According to r2SCAN, Ba8In2Sn (C2/m) has a formation energy from the elements of -0.44 eV atom⁻¹.

According to r2SCAN, VBiCa₂O₆ (Cmc2₁) has a Bi quadrupolar coupling constant CQ (absolute value) of 316 MHz, a maximum bismuth nuclear quadrupole resonance (NQR) frequency of 52.4 MHz, a vanadium electric field gradient (Vzz) of -3.40 ×10²¹ V/m², a ηQ(V) of 0.48, a V quadrupolar coupling constant CQ (absolute value) of 4.28 MHz and a maximum vanadium nuclear quadrupole resonance (NQR) frequency of 0.895 MHz.